{"formula": "Al2Ga9Sr3", "sg": "Immm", "xc": "r2SCAN", "width of hyperbolic range [eV]": 0.00, "mean interband ε2 from 800 to 2500 nm": 36}
{"formula": "Rh7Ba3B2", "sg": "R-3m", "xc": "r2SCAN", "width of hyperbolic range [eV]": 0.00, "mean interband ε2 from 800 to 2500 nm": 42}